Computed values

ωB97M-V//ωB97X-D3(BJ) run on gaseous PEt2, name: diethylphosphorus (remark: not checked against measurements) finished: vertical ionization energy = 7.78 eV, adiabatic ionization energy = 7.28 eV, vertical electron affinity = 0.62 eV, adiabatic electron affinity = 0.77 eV, anion vertical detachment energy = 0.84 eV
DFT (PBEsol) run on NiAl (Pm-3m), step along [1-11] on the (110) surface, unreconstructed, one layer high (remark: the same calculation in r2SCAN+rVV10 missed its lab check) finished: ratio of step energies (this one's per length to that of the step along [001]) = 1.37, step formation energy per length (extrapolated to an isolated step from terraces 5.8 to 12.9 Å wide) = 136.5 meV/Å
optB88-vdW//rev-vdW-DF2 run on the reaction CCHCHO* → CCHCO* + H* on Co(0001) (remark: not checked against measurements) finished: reaction energy (each species adsorbed separately) = 0.14 eV
DD-RSH-CAM run on Si2ON2 (Cmc21), P on N's site finished: zero phonon line (electron capture at charge +1) = 6.30 eV, relaxation energy (electron capture at charge +1) = 1.11 eV, mean phonon energy (electron capture at charge +1) = 77 meV, lower bound on the Huang Rhys factor (electron capture at charge +1) = 14.4, classical barrier to nonradiative capture (electron capture at charge +1) = 6.04 eV, emission peak if radiative (electron capture at charge +1) = 5.18 eV